r²SCAN predicts that Sr2CoGaO5 in Ima2 has a mass density of 5.39 g/cm3, a ΔE vs. competing phases of 29 meV/atom, a cohesive energy of 5.15 eV atom⁻¹ and a total density of states (TDOS) at E$_{F}$ of 0.19 per eV per atom.

GGA-PBEsol predicts that CuBS$_{2}$ in C222, no. 21 has a mass density of 4.17 g/cm3.

GGA-PBE gives Mn$_{3}$Co$_{4}$Sn in P4/mmm, no. 123 a mass density of 8.61 g/cm3, a ΔE vs. competing phases of 18 meV/atom, a cohesive energy of 4.40 eV atom⁻¹ and a total density of states (TDOS) at E$_{F}$ of 0.71 per eV per atom.

GGA-PBE predicts that Mg$_{11}$Bi$_{8}$ in P3m1, no. 156 has a mass density of 5.80 g/cm3, a ΔE vs. competing phases of 44 meV/atom, a cohesive energy of 2.10 eV atom⁻¹ and a total density of states (TDOS) at E$_{F}$ of 0.36 per eV per atom.

r2SCAN+rVV10 predicts that Tm$_{2}$Te$_{3}$ (thulium sesquitelluride) in Fddd, no. 70 has a mass density of 7.25 g/cm3 and a ΔE vs. competing phases of -73 meV/atom.

r²SCAN gives CoNiPt$_{3}$Cu in P$\bar{6}$, no. 174 a mass density of 15.59 g/cm3, a ΔE vs. competing phases of 108 meV/atom, a cohesive energy of 5.10 eV atom⁻¹ and a total density of states (TDOS) at E$_{F}$ of 0.77 per eV per atom.

r²SCAN gives CaTiO$_{3}$ (calcium titanium trioxide) in Fd$\bar{3}$m, no. 227 a mass density of 3.59 g/cm3, a ΔE vs. competing phases of 385 meV/atom and a cohesive energy of 6.12 eV atom⁻¹. As measured, CaTiO3 (Pnma) has a density of 4 g/cm³.

r²SCAN predicts that La2Ni3Zn14 in R-3m has a mass density of 7.74 g/cm3, a ΔE vs. competing phases of -16 meV/atom, a cohesive energy of 2.56 eV atom⁻¹ and a total density of states (TDOS) at E$_{F}$ of 0.43 per eV per atom.

r²SCAN gives LuPt$_{2}$Sn in P6$_{3}$/mmc, no. 194 a mass density of 14.53 g/cm3, a cohesive energy of 5.80 eV atom⁻¹ and a total density of states (TDOS) at E$_{F}$ of 0.39 per eV per atom.

r²SCAN gives CuFeS$_{2}$ (copper iron disulfide) in Fmm2, no. 42 a mass density of 4.09 g/cm3, a ΔE vs. competing phases of 78 meV/atom and a cohesive energy of 4.08 eV atom⁻¹. Measurements on CuFeS2 (chalcopyrite, I-42d) find a density of 4.088 g/cm³ (at STP).

r2SCAN+rVV10 gives CsCrCu$_{3}$As$_{2}$ in Pnma, no. 62 a mass density of 6.33 g/cm3, a ΔE vs. competing phases of 71 meV/atom, a cohesive energy of 3.52 eV atom⁻¹ and a total density of states (TDOS) at E$_{F}$ of 0.31 per eV per atom.

r²SCAN gives FeGa$_{2}$ in I$\bar{4}$2d, no. 122 a mass density of 7.66 g/cm3, a ΔE vs. competing phases of 127 meV/atom and a cohesive energy of 3.43 eV atom⁻¹.

r²SCAN gives V$_{2}$CrIr$_{4}$Zn in P4/mmm, no. 123 a mass density of 15.00 g/cm3, a ΔE vs. competing phases of 17 meV/atom, a cohesive energy of 5.78 eV atom⁻¹ and a total density of states (TDOS) at E$_{F}$ of 0.49 per eV per atom.

r²SCAN predicts that Re$_{3}$N in P$\bar{6}$m2, no. 187 (nonmagnetic calculation) has a mass density of 19.46 g/cm3, a cohesive energy of 6.96 eV atom⁻¹ and a total density of states (TDOS) at E$_{F}$ of 0.42 per eV per atom.

r2SCAN+rVV10 predicts that Ca$_{5}$In$_{2}$Te$_{3}$Cl$_{10}$ in R$\bar{3}$m, no. 166 has a mass density of 3.39 g/cm3, a ΔE vs. competing phases of 40 meV/atom, a cohesive energy of 4.02 eV atom⁻¹ and a total density of states (TDOS) at E$_{F}$ of 0.09 per eV per atom.

GGA-PBE gives TaW$_{4}$SiB$_{2}$ in I4/mcm, no. 140 a mass density of 15.39 g/cm3, a ΔE vs. competing phases of 30 meV/atom, a cohesive energy of 7.69 eV atom⁻¹ and a total density of states (TDOS) at E$_{F}$ of 0.51 per eV per atom.

r²SCAN gives YO(OH) (yttrium oxide hydroxide) in Pmn2$_{1}$, no. 31 a mass density of 4.67 g/cm3, a ΔE vs. competing phases of 35 meV/atom and a cohesive energy of 5.86 eV atom⁻¹.

r2SCAN+D4 predicts that HgIBr (mercuric bromoiodide) in Pmn2$_{1}$, no. 31 has a mass density of 6.01 g/cm3 and a ΔE vs. competing phases of 35 meV/atom.

r²SCAN gives Ti$_{3}$SbH$_{2}$ in P4$_{2}$/mmc, no. 131 a mass density of 5.94 g/cm3, a cohesive energy of 4.09 eV atom⁻¹ and a total density of states (TDOS) at E$_{F}$ of 0.59 per eV per atom.

r²SCAN gives NaTbO$_{2}$ in R$\bar{3}$m, no. 166 a mass density of 6.37 g/cm3 and a ΔE vs. competing phases of 15 meV/atom.

r2SCAN+U predicts that CaCrF4 in Fddd has a mass density of 3.57 g/cm3 and a ΔE vs. competing phases of 35 meV/atom.

GGA-PBE predicts that Li$_{6}$Sb in Immm, no. 71 has a mass density of 1.93 g/cm3, a ΔE vs. competing phases of 109 meV/atom, a cohesive energy of 2.02 eV atom⁻¹ and a total density of states (TDOS) at E$_{F}$ of 0.24 per eV per atom.

r²SCAN gives NaCaYF6 in P3 a mass density of 4.05 g/cm3, a ΔE vs. competing phases of -6 meV/atom and a cohesive energy of 5.49 eV atom⁻¹.

r²SCAN predicts that Be3Ti5Ta2N9 in R3m has a mass density of 7.28 g/cm3, a cohesive energy of 6.54 eV atom⁻¹ and a total density of states (TDOS) at E$_{F}$ of 0.272 per eV per atom.